DFT results

r²SCAN molecular dynamics predicts that one impact of a neutral 25 eV Br atom on reconstructed clean β-Si3N4(0001) (incident along the normal, on a line that passes 1.78 Å from N 0.8 Å below the top and 0.46 Å from Si 1.9 Å below the top, slab at 0 K, depths below the host's highest atom, negative above it) (remark: one trajectory, not a mean) has an instantaneous separation r between the projectile and its nearest neighbour at 54.4 fs of 2.18 Å, an instantaneous separation r between the projectile and its nearest neighbour at 95.7 fs of 2.42 Å, an instantaneous separation r between the projectile and its nearest neighbour at 193.9 fs of 2.82 Å, an instantaneous separation r between the projectile and its nearest neighbour at 309.4 fs of 2.14 Å, an instantaneous separation r between the projectile and its nearest neighbour at 443.6 fs of 2.31 Å and an instantaneous separation r between the projectile and its nearest neighbour at 575.5 fs of 2.34 Å.